DFT results

Formula; Space group; Case; Theory; Remark; Cell volume per atom [Å³/atom]
Ca₄S₃Se; #123; at 1.5 GPa; r²SCAN; -; 23.3
AlIrNbTi; #216; -; r²SCAN; not the ground state; 15.8
CaGe₆Pt₂Sr; #38; -; HSE06; -; 20.2
AlCoRu; #63; -1.6% biaxial strain in the (001) plane; PBEsol; -; 12.2